Simulation summary

C [Fd-3m], Au on C's site, charge 0, spin 3/2, about Td symmetry, nucleus: Au with 4 C at 1.91 Å, part of the defect and with the most spin
functional: hybrid DFT (HSE06)
remark: transition-metal guests' couplings missed their lab check; the orbital term is left out, and may be large
isotropic ¹⁹⁷Au hyperfine coupling a: -84.7 MHz
axial ¹⁹⁷Au hyperfine coupling b (A∥ = a + 2b): 0.00 MHz

bare β-Ga2O3(010), ordered monolayer of the carboxylic acid C7H6O2 (R-COOH → RCOO* + H*, R = phenyl, H* on a surface anion), 1.46 molecules per nm², 1 per cell
functional: optB88-vdW on rev-vdW-DF2 geometries
remark: not checked against measurements; the uncoated surface has a lower, rebuilt form
reaction energy per molecule (from the uncoated surface and the gas, negative if favourable): -3.44 eV

a-Al2O3 with F (reconstructed), one impact of a neutral 25 eV Ar atom, incident along the normal, aimed at a point 0.1 Å from the highest atom, which is F, on a line that passes 0.07 Å from F 1.3 Å above the top and 0.98 Å from Al at the top, slab at 0 K, depths below the host's highest atom, negative above it
functional: r²SCAN molecular dynamics
remark: one trajectory, not a mean; a learned potential made the glass
distance from the projectile to its nearest atom (at 100.9 fs): 2.81 Å
distance from the projectile to its nearest atom (at 142.9 fs): 2.62 Å
distance from the projectile to its nearest atom (at 181.9 fs): 2.57 Å
distance from the projectile to its nearest atom (at 237.7 fs): 3.03 Å
distance from the projectile to its nearest atom (at 264.7 fs): 3.66 Å

zinc-blende SiC, Cl substitutional on C, charge +2, 1 unpaired electron, no free-carrier scattering, 1e20 defects/cm³, 300 K, relaxation-time approximation
functional: r²SCAN + T-matrix and Boltzmann transport
remark: this method missed its lab check on dopants that give free carriers; the defect's scattering is probably a little low; leaves out scattering by the defect's spin or reorientation; may not be converged in the phonon mesh
phonon frequency (below which 50% of the heat is carried): 2.1 THz
phonon mean free path (below which 50% of the heat is carried): 2600 nm

bare Cu(111), band of the Mo-O stretch of O bonded to Mo (one mode per cell) at the reacting site after the step MoO2Cl2 → MoOCl2* + O*, 0.9 nm² cell
functional: DFT (PBEsol)
remark: not checked against measurements; the product may have lower forms
infrared intensity (per cell, field normal to the surface): 24 km/mol

outward hopping of O atoms at the stepped (211) facet of Rh, 1.4 O atoms/nm², from its most stable site 2.15 to 4.3 Å deep to that up to 2.15 Å deep
functional: rev-vdW-DF2
remark: not checked against measurements; not the effective barrier, as the route passes a lower minimum that would trap the atom
energy of the saddle point relative to the starting site (without zero-point energy): 1.24 eV

intact Si-Si bond near the interface of SiO2 atop strain-relaxed Si0.25Ge0.75(001), 0.7 Å into the Si0.25Ge0.75 from interface 2, total charge 0, reaction: Si-Si + NH3 → Si-NH2 + H-Si
functional: HISS
remark: one path at one site in one model; an end point may not be fully relaxed; more than one step, with one saddle converged; not checked against measurements
reverse barrier: 2.38 eV

TS of the protolysis TiF4(g) + CH3SH(g) → Ti(CH3S)F3(g) + HF(g), singlet path
functional: ωB97X-D3(BJ)
H-F distance (forming bond): 1.15 Å
H-F Mayer bond order (forming bond): 0.45

beta-Si3N4, Mg substitutional on Si next to a Ti substitutional on Si, net spin 1 μB at charge -1 and 0 μB at charge -2
functional: DFT (r2SCAN)
remark: from an extrapolated curve; such values missed their lab check
relaxation energy (charge -1, from the geometry of charge -2): 0.55 eV
Huang Rhys factor (charge -1, from the geometry of charge -2): 7.5

monoclinic HfO2 [P21/c], Ag substitutional on Hf, charge +2, spin 1/2, about C1 symmetry, nucleus: Hf with 7 O at 2.02 to 2.24 Å, 2.15 Å from the atom with the most spin
functional: hybrid DFT (HSE06)
remark: the isotropic part lacks core polarization
isotropic ¹⁷⁷Hf hyperfine coupling a: -18.7 MHz
axial ¹⁷⁷Hf hyperfine coupling b (A∥ = a + 2b): 0.59 MHz

TiSi2O6 in non-crystalline form, one Ne atom
functional: rev-vdW-DF2 on r²SCAN+rVV10 geometries
remark: not checked against measurements; a learned potential made the glass; in some cells counted from a lower form of the glass
barrier to diffusion (highest point of the easiest path through the glass, relative to the lowest site, median over 5 cells): 0.64 eV

CH3CCHC* → CH2CCHC* + H* on the Sc/Si-terminated ScSi(010) surface (lattice constants c < a < b)
functional: rev-vdW-DF2
remark: this method missed its lab check
activation barrier from the adsorbed reactant: 1.16 eV

tetragonal polymorph of Hf0.5Zr0.5O2 (P42/nmc) with 3.12% of its cation sites taken by Al and 3.12% by P, stress-free, one quasi-random Hf15Zr15AlPO64 cell
functional: hybrid DFT (HSE06)
remark: the same calculation in r2SCAN+rVV10 missed its lab check; the tetragonal cell is distorted, and is tetragonal only on average; the cell is held, and may deform if free
mean static permittivity (at fixed strain): 39.4
lowest principal static permittivity (at fixed strain): 21.6
middle principal static permittivity (at fixed strain): 46.2
highest principal static permittivity (at fixed strain): 50.4

GeH4 adsorbed on GaN(0001), with NH2 on three in four of the top Ga atoms and NH3 on the rest, coverage 0.95 per nm², intact
functional: r²SCAN+rVV10
remark: not checked against measurements; the slab has an unscreened polarization field
adsorption energy (negative if bound): -0.22 eV

F interstitial near the amorphous Al2O3/amorphous InGaZn4O7 interface, 3.7 Å into the amorphous Al2O3 from interface 1, bonded to 1 Al at charge +1, bonded to 2 Al at charge -1
functional: hybrid DFT (HSE06)
remark: one site in one model; a metastable level; the glass itself may hold the carrier; this method missed its lab check
vertical level above valence band of amorphous InGaZn4O7 (charge 0 to -1): 2.24 eV
relaxation energy after the vertical transition (charge 0 to -1): 1.67 eV
mass-weighted displacement ΔQ between the charge states (0/-1): 3.0 amu^½ Å

pre-reaction complex of the gas-phase oxidative addition Pt(CH3)2(CO) + H2O → PtH(CH3)2(OH)(CO), singlet
functional: ωB97M-V//ωB97X-D3(BJ)
remark: not checked against measurements
enthalpy at 298 K relative to the separated reactants: -64.0 kJ/mol

reaction Ir(C2H4)2(acac)* → Ir(C2H4)(acac)* + C2H4* on Ir(111) precovered with 5.6 NH per nm², 1.61 nm² cell, acac: acetylacetonate
functional: harmonic transition-state theory on optB88-vdW//rev-vdW-DF2
remark: the same calculation in rev-vdW-DF2 missed its lab check on clean surfaces' barriers; the layer has a lower arrangement that the search missed; the layer rearranges into a higher form than its reference, and a lower one may exist; the search may have missed a lower arrangement of the layer; may be too fast, as any rise to the separated fragments isn't counted
log10 of the forward rate constant in s⁻¹ (200 °C): 4.8
log10 of the forward rate constant in s⁻¹ (300 °C): 6.5
log10 of the forward rate constant in s⁻¹ (400 °C): 7.8

hexafluorobutadiene adsorbed on Ge(100)-(2×1), with one OH and one H on each dimer, and every OH on the same side of the row, coverage 0.78 per nm², intact
functional: r²SCAN+rVV10
remark: not checked against measurements; at best metastable, as a reacted form is lower in r2SCAN+rVV10
adsorption energy (negative if bound): -0.45 eV

a-In–Ga–Zn–O with cation ratio In:Ga:Zn = 10:1:1, metal atom (of those within 4 Å) whose 1s level changes most at an O vacancy (charge +2)
functional: HSE06 ΔSCF on r²SCAN geometries
remark: not checked against measurements; a learned potential made the glass; without the cell's charged background, about 0.2 eV higher per unit of positive charge; some sites aren't minima in HSE06; some sites include a lasting rearrangement of the glass
core-level In 3d binding-energy shift (relative to its element's mean in the defect-free film, mean over 26 sites where that is In): 0.38 eV
core-level In 3d binding-energy shift (relative to its element's mean in the defect-free film, lowest of 26 sites where that is In): -0.22 eV
core-level In 3d binding-energy shift (relative to its element's mean in the defect-free film, highest of 26 sites where that is In): 0.98 eV
core-level In 3d binding-energy shift (relative to its element's mean in the defect-free film, mean over the 5 sites where it's bonded to 4 O): 0.62 eV
core-level In 3d binding-energy shift (relative to its element's mean in the defect-free film, mean over the 19 sites where it's bonded to 5 O): 0.32 eV
core-level Zn 2p binding-energy shift (relative to its element's mean in the defect-free film, mean over 5 sites where that is Zn): 0.40 eV

rhombohedral LaAlO3 [R-3c], Re substitutional on Al
functional: G0W0@r²SCAN + r²SCAN relaxation energies
remark: spin-orbit coupling matters here, and is left out; less sure for a partly filled d or f shell; r2SCAN misplaces the host's 4f levels; the host's gap may be too narrow; not converged with the cell's size; not checked against measurements
transition level above valence band (+4/+3): 1.45 eV
transition level above valence band (-1/-2): 5.25 eV

(10-14) surface of MnCl2, reaction Mn* + Cl* + CH3SH(g) → Mn(SCH3)* + HCl(g) at a top Mn atom (originally bonded to 5 Cl), 1.58 nm² cell
functional: HSE06-D3(BJ)//r²SCAN+rVV10
remark: not checked against measurements
reaction energy of the ligand's uptake: 0.27 eV

hexagonal La2O3, Ge substitutional on La, net spin 0 μB at charge +1 and 1 μB at charge 0
functional: DD-r²SCAN
remark: one charge is never the lowest (negative U); the host also self-traps holes; such barriers missed their lab check, and real ones can be far lower
classical capture barrier from the configuration-coordinate curves (hole capture at charge 0): 1.07 eV

HfZrO4 [Pc], C on O's site next to F on O's site, polar orthorhombic phase, Hf and Zr in alternate (001) planes, charge -2, spin 1/2, on the O site with 1 Hf and 2 Zr at a mean 2.11 Å and the O site with 2 Hf and 2 Zr at a mean 2.19 Å, about C1 symmetry, nucleus: Zr with 6 O at 2.11 to 2.43 Å and 1 F at 2.14 Å, with the most spin
functional: DD-PBE0 on HSE06 geometries
remark: hardly checked against measurements for such a metal; much of the isotropic part may be the PAW potential's error; the isotropic part is numerically unsure by about 3 MHz; the orbital term is left out, and may be large; the isotropic part lacks core polarization
isotropic ⁹¹Zr hyperfine coupling a: 81.2 MHz

monoclinic ZrO2, Sr substitutional on Zr, charge -1, spin 1/2, about C1 symmetry, nucleus: Zr with 7 O at 2.03 to 2.32 Å, 3.92 Å from the atom with the most spin
functional: DD-PBE0 on HSE06 geometries
remark: this charge is never the stable one; the isotropic part is numerically unsure by about 3 MHz; the isotropic part lacks core polarization
isotropic ⁹¹Zr hyperfine coupling a: -8.21 MHz

SiH2Cl2(ads) → SiHCl2(ads) + H(ads) on Si-terminated CoSi2(111), acac-precovered at 3.4 nm⁻², 1.49 nm² cell, acac: acetylacetonate
functional: optB88-vdW//rev-vdW-DF2
remark: the same calculation in rev-vdW-DF2 missed its lab check on clean surfaces' barriers; the layer has a lower arrangement that the search missed; the surface itself rearranges; counts from the reactant's rearranged layer; the top may be too high, as its layer is in a higher form than the reactant's
energy of the transition state relative to the gas-phase reactant: 0.29 eV

reduced-density amorphous InGaZnO4 (ρ = 5.53 g cm⁻³), O atom (bonded to 1 In and 2 Ga; 3.24 Å from the defect) at an O vacancy (charge 0; the missing O was bonded to 2 In and 2 Ga; nearest metals Ga at 1.8 Å, In at 1.9 Å, Ga at 2.4 Å, In at 2.6 Å and Ga at 3.4 Å)
functional: HSE06 on r²SCAN geometries
remark: such values missed their lab check; a learned potential made the glass
quadrupole coupling C_Q of ¹⁷O: 6.33 MHz

a-Ga-Zn-O (cation ratio Ga:Zn = 1:1), O atom (of those within 4 Å) whose 1s level changes most at an O vacancy holding one H (charge -1; with two electrons trapped on metals)
functional: r²SCAN ΔSCF
remark: not checked against measurements; a learned potential made the glass; without the cell's charged background, about 0.2 eV higher per unit of positive charge; some sites may ionize in a larger cell; some sites aren't minima in HSE06; some sites include a lasting rearrangement of the glass
core-level O 1s binding-energy shift (relative to its element's mean in the defect-free film, mean over the 7 sites where it's bonded to 1 Ga and 2 Zn): -0.52 eV

substitutional Ru–V_Al pair diffusion along the Σ3 (111)[1-10] symmetric tilt grain boundary in CsCl-type IrAl
functional: DFT (PBEsol)
remark: not checked against measurements; not relaxed in its magnetic state
migration barrier (along [1-10]): 1.91 eV
migration barrier (along [11-2]): 1.91 eV
migration barrier in the easiest direction minus the bulk's: -1.86 eV
migration barrier in the easiest direction minus the bulk's, plus the segregation energy: -1.59 eV

Ta4N5 [I4/m], Au migration by the interstitial mechanism
functional: PBEsol on r²SCAN geometries
remark: not checked against measurements; a lower, disordered structure isn't counted
migration barrier (along [001]): 4.27 eV
upper bound on the migration barrier (in all three dimensions): 4.84 eV
solution energy at the highest saddle (against bulk Au): 10.14 eV

Os-Al compound OsAl [Pm-3m], freestanding [111]-oriented nanowire, 0.81 nm in diameter,, 20 atoms per repeat, as Al10Os10
functional: RPBE on rescaled r²SCAN geometries
remark: partly reconstructed from the ideal cut; functionals differ widely on its moments
largest atomic magnetic moment: 0.37 μB
lowest atomic magnetic moment (negative if opposed to the largest): -0.06 μB
net sum of the atomic magnetic moments (per 20-atom cell): 0.54 μB

amorphous In-Ga-Zn oxide (In:Ga:Zn = 1:2:1), O atom (bonded to 2 In, 1 Ga and 1 Zn; 2.68 Å from the defect) at an O vacancy holding one H (charge +1; as H on metal; the missing O was bonded to 1 In and 2 Ga; nearest metals Ga at 1.8 Å, In at 2.3 Å, Zn at 2.8 Å, Zn at 2.8 Å and Zn at 3.1 Å)
functional: LAK on r²SCAN geometries
remark: such values missed their lab check; a learned potential made the glass
quadrupole coupling C_Q of ¹⁷O: 2.20 MHz

amorphous In-Zn oxide (In:Zn = 1:3), Zn atom (with a share of the trapped electrons; neighbours O at 2.01, 2.05, 2.06 and 2.29 Å; nearest metal Zn at 2.63 Å; 1.67 Å from the defect) at an O vacancy with one H 2.5 Å away (charge -1; as H on metal; the missing O was bonded to 1 In and 3 Zn; the metals nearest to the vacant site are Zn at 1.5 Å, Zn at 1.7 Å, In at 2.1 Å, Zn at 2.1 Å and Zn at 3.1 Å)
functional: HSE06 ΔSCF on r²SCAN geometries
remark: not checked against measurements; a learned potential made the glass; it may ionize in a larger cell; metals trap two of the electrons, and in HSE06 such forms are almost never as stable as charge +1; without the cell's charged background, about 0.2 eV higher per unit of positive charge
core-level Zn 2p binding-energy shift (relative to its element's mean in the defect-free film): 0.02 eV